{"compound": "Mg4I5Br3", "space_group": "Cm", "system": "two-dimensional (2D) nanosheet, thickness of 2 layers", "method": "MACE-MPA-0+D3(BJ) (machine-learned potential)", "cleavage energy E_cl [J/m^2]": 0.20}
{"compound": "BO2N", "space_group": "Pmm2", "system": "two-dimensional (2D) nanosheet, 1 ML", "method": "SevenNet-0+D3(BJ) (machine-learned potential)", "cleavage energy E_cl [J/m^2]": 0.09}
{"compound": "AuCuO4F2", "space_group": "C2", "system": "two-dimensional (2D) nanosheet, 1 ML", "method": "PBE+D3(BJ)", "cleavage energy E_cl [J/m^2]": 0.25}
{"compound": "1T-HfSe2", "space_group": "P-3m1", "system": "sheet, 2 layers", "method": "PBE+D3(BJ)", "cleavage energy E_cl [J/m^2]": 0.46}
{"compound": "rhombohedral boron nitride", "system": "two-dimensional (2D) nanosheet, thickness of 3 layers", "method": "rev-vdW-DF2", "cleavage energy E_cl [J/m^2]": 0.39}
{"compound": "Sb2Te3", "space_group": "R-3m", "system": "sheet, 1 layer", "method": "MACE-MPA-0+D3(BJ) (machine-learned potential)", "cleavage energy E_cl [J/m^2]": 0.51}
{"compound": "GeS2", "space_group": "P42/nmc", "system": "sheet, 4 layers", "method": "PBE+D3(BJ)", "cleavage energy E_cl [J/m^2]": 0.32}
{"compound": "SnGeSe2", "space_group": "P21/m", "system": "two-dimensional (2D) nanosheet, thickness of 2 layers", "method": "rev-vdW-DF2", "remark": "doubtful", "cleavage energy E_cl [J/m^2]": 0.42}
{"compound": "indium tribromide (InBr3)", "space_group": "C2/m", "system": "two-dimensional (2D) nanosheet, thickness of 2 layers", "method": "PBE+D3(BJ)", "cleavage energy E_cl [J/m^2]": 0.19}
{"compound": "dichromium pentoxide (Cr2O5)", "space_group": "Pmmn", "system": "two-dimensional (2D) nanosheet, 1 ML", "method": "rev-vdW-DF2", "remark": "doubtful", "cleavage energy E_cl [J/m^2]": 0.28}
{"compound": "rhombohedral moly disulfide", "system": "two-dimensional (2D) nanosheet, thickness of 2 layers", "method": "r2SCAN+D3(BJ)", "cleavage energy E_cl [J/m^2]": 0.46}
{"compound": "CuSnO2", "space_group": "P4mm", "system": "two-dimensional (2D) nanosheet, thickness of 3 layers", "method": "PBE+D3(BJ)", "remark": "doubtful: the k-mesh, or the interpolation on it, may be too coarse", "cleavage energy E_cl [J/m^2]": 0.48}